First-principles data

Task: estimate the DFT (r2SCAN) result for ScZr$_3$C$_2$ (space group P$\bar{3}$m1, #164).
Answer: formation energy -0.70 eV per atom

Task: estimate the r2SCAN+rVV10 result for Hg$_2$CdSe$_3$ (space group Cc, #9).
Answer: formation energy -0.39 eV per atom